harmonic transition-state theory on RPBE//rev-vdW-DF2 run on HI* dissociation step to H* + I* on NiSi(111), Ni/Si termination, 6.0 I per nm² precoverage, 1.16 nm² surface supercell finished: log₁₀ of the reaction probability per gas-surface collision at 300 °C, without blocking by the layer = -13.6